{"formula": "Mg3Gd", "sg": "Fm-3m", "xc": "LDA (VWN)", "remark": "not the ground state", "net moment [μB/atom]": 1.78}
{"formula": "RuCoNi₂", "sg": "P-6m2", "case": "(11-20) surface, 3.8 Å thick film", "xc": "WC", "net moment [μB/atom]": 0.84}
{"formula": "Mn₆Co₅Ni", "sg": "Immm", "case": "(001) surface, 6.0 Å thick film", "xc": "DFT-r2SCAN", "net moment [μB/atom]": 2.71}
{"formula": "Zr₃RuFe₂", "sg": "P4/mmm", "case": "(101) surface, 12.0 Å thick film", "xc": "HISS", "net moment [μB/atom]": 0.53}
{"formula": "Fe₂Ni₅", "sg": "C2/c", "case": "(110) surface, 8.0 Å thick film", "xc": "HSE12s", "net moment [μB/atom]": 1.61}
{"formula": "Ba₂TiMnSe₆", "sg": "P-3m1", "xc": "DFT-PBEsol", "net moment [μB/atom]": 0.28}
{"formula": "Ba₂CrO₃F", "sg": "P4/nmm", "case": "(100) surface, 5.9 Å thick film", "xc": "DFT-r2SCAN", "net moment [μB/atom]": 0.43}
{"formula": "ZrMnZn3Cu", "sg": "R3m", "xc": "HSEsol", "net moment [μB/atom]": 0.34}
{"formula": "RhCo3", "sg": "P63/mmc", "case": "(0001) surface, 8.1 Å film", "xc": "DFT-r2SCAN", "net moment [μB/atom]": 1.70}
{"formula": "ZrVSe₄", "sg": "P2/m", "case": "free-standing 2D crystal, thickness of 2 layers", "xc": "HSE06+D3(BJ)", "remark": "doubtful: the cells may be in different spin or electronic states, so their differences needn't come from the stated change", "net moment [μB/atom]": 0.19}
{"formula": "Sc₆MnAs₂", "case": "(10-10) slab, film thickness ~12 Å, plane indexed on the ordered lattice, Ti replacing the outermost Sc atoms", "xc": "HSE03", "net moment [μB/atom]": 0.03}
{"formula": "K₂NiO₂", "case": "(110) slab, thickness t ≈ 11 Å", "xc": "rev-vdW-DF2+U", "net moment [μB/atom]": 0.40}
{"formula": "Na₂AuCoO₄", "sg": "Amm2", "case": "(010) surface, 7.2 Å thick film", "xc": "HISS", "remark": "not the ground state", "net moment [μB/atom]": 0.25}
{"formula": "matlockite-type terbium oxychloride", "case": "(100) surface, 5.8 Å thick film", "xc": "N12-SX", "net moment [μB/atom]": 2.00}
{"formula": "RbCo3O6", "sg": "C2/m", "xc": "WC", "net moment [μB/atom]": 0.18}
{"formula": "Fe", "sg": "R-3m", "case": "(0001) surface, 7.7 Å film", "xc": "DFT-PBEsol", "net moment [μB/atom]": 0.46}